When AgCo₄MnTe₇Se (space group R3m, no. 160) is calculated with MACE-MPA-0 (machine-learned potential), the Hill-averaged shear modulus GH is 25.08 GPa, the modulus of elasticity (Hill average) is 66.15 GPa, the ω_max(Γ) of the simulation cell is 253.5 cm-1, the mixing enthalpy with respect to F4̄3m AgCo₄MnSe₈ and F4̄3m AgCo₄MnTe₈ is -0.520 meV atom⁻¹, the Poisson's ratio from the Hill-averaged bulk and shear moduli is 0.319 and the longitudinal wave velocity of the polycrystalline aggregate is 3.624 km/s.
When CoNiCuAl2 (space group P3m1) is calculated with PBEsol, the compression modulus is 149 GPa.
We ran HSE12s on the (11-20) surface of TaCoNiSi3 (space group R3m) (3.9 Å film) and found that its N(E) within ~0.2 eV of EF is 0.371 states/eV per atom.
We ran r2SCAN+SOC on a (100)-oriented Sr₂Ti₂Bi₂OF₂ surface (space group I4/mmm, no. 139) (4.1 Å film) and found that its electron affinity (EA) is 3.2 eV.
We ran HISS on a (100)-oriented Ag₂SiSe₃ surface (space group Cmc2₁, no. 36) (12.0 Å film) and found that its valence band maximum below the vacuum level is 6.3 eV.
We ran PBEsol+D3(BJ) on a substitutional Ge impurity at the Al site in strontium aluminum selenide (SrAl₂Se₄) (space group Cccm, no. 66) (1 in 16) and found that its total spin magnetic moment of the cell is 0.998 μ_B and its maximum site-projected spin moment is 0.187 μ_B.
We ran r2SCAN+rVV10 on a (100)-oriented orthorhombic CaFeO₃ surface (10.5 Å film) and found that its N(E) within ~0.2 eV of EF is 0.093 states/eV per atom, its spin polarisation near the Fermi level is 89.98 % and its maximum site-projected spin moment is 3.304 μ_B.
When a substitutional Cr impurity at the Cu site in delafossite LaCuO₂ (space group R3̄m, no. 166) (1 in 8) is calculated with PBEsol, the total spin magnetic moment of the cell is 5 μ_B.
We ran AM05 on a neutral Mg vacancy (next to 2 Ca, 9 Mg and 1 Pd) in Ca-Mg-Pd compound CaMg₁₁Pd (space group P1̄, no. 2) (26-atom cell) and found that its N(E) within ~0.4 eV of EF is 0.504 states/eV per atom.
We ran B3LYP on a neutral Sn interstitial in Cd2SnSi2O8 (space group C2/m) (26-atom cell) and found that its calculated max. energy gap near EF is 3.394 eV and its calculated occupied-unoccupied gap is 3.394 eV.
When a neutral Ba-on-Al antisite in Ba-Mn-Al compound BaMnAl₃ (space group Pm3̄m, no. 221) (40-atom cell) is calculated with r2SCAN (remark: doubtful), the N(E) within ~0.4 eV of EF is 0.325 states/eV per atom.
We ran r2SCAN+D3(BJ) on Hf substituting for Y in YZr4Ru5 (space group P4/mmm) (1 in 4) and found that its N(E) within ~0.4 eV of EF is 0.271 states/eV per atom.
We ran HSE06 on a (001)-oriented surface of zirconium nickel phosphide (ZrNi₄P₂) (space group P4₂/mnm, no. 136) (3.5 Å film) (remark: doubtful: it includes the strain energy of another functional's geometry) and found that its surface energy σ is 2.0 J/m2.
We ran r2SCAN on a neutral Sb-on-Ta antisite in zirconium tantalum antimonide (Zr₅TaSb₂) (space group C2/c, no. 15) (32-atom cell, from the pure elements) and found that its formation energy E_f is -2.1 eV.
When a substitutional Sc impurity at the Y site in Y-Ru-Al compound YRuAl₁₁ (space group C2/m, no. 12) (1 in 4) is calculated with r2SCAN, the substitution energy is 0.8 eV.
We ran rev-vdW-DF2 on ZrSn3Se6Te2 (space group P1) and found that its average distance from each atom to its closest neighbor is 2.748 Å, its lattice parameter along the a axis is 6.903 Å, its b is 7.391 Å, its cell length c is 7.426 Å and its average distance d_avg from Sn to the 6 nearest atoms is 2.836 Å.
When a neutral Bi-on-Ag antisite (site 2 of 2) in silver bismuth telluride (Ag₃BiTe₄) (space group C2/m, no. 12) (24-atom cell) is calculated with LDA, the N(E) within ~0.4 eV of EF is 0.403 states/eV per atom.
We ran HSE06 on a substitutional Br impurity at the Te site (site 2 of 3) in a sheet of bismuth telluride (Bi₂Te₃) (1 in 18) (remark: doubtful) and found that its work function φ is 4.0 eV.
When NaLiTiCrSe₄ (space group P2/m, no. 10) is calculated with PBEsol, the volume per atom is 19 Å^3/atom.
When a (001)-oriented surface of aluminum niobium oxide (AlNbO₄) (space group P2/c, no. 13) (12.2 Å film) is calculated with MACE-MPA-0+D3(BJ) (machine-learned potential), the surface energy σ is 1.5 J/m2.
When a substitutional F impurity at the Si site (site 2 of 3) in orthorhombic BaSi₂ (1 in 16) is calculated with r2SCAN, the total spin magnetic moment of the cell is 1 μ_B and the maximum site-projected spin moment is 0.166 μ_B.
We ran r2SCAN+SOC on a (010)-oriented surface of niobium tungsten palladium silicide (NbWPd₂Si₂) (space group P2₁/m, no. 11) (3.7 Å film) and found that its work function φ is 4.7 eV.
We ran HSE03 on the (110) surface of Ti2VSn (space group P4/mmm) (7.0 Å film) and found that its work function φ is 4.6 eV.
When a (110)-oriented surface of Au-Bi compound AuBi (space group Fm3̄m, no. 225) (10.3 Å film) is calculated with r2SCAN, the calculated electronic band gap is 0.0 eV.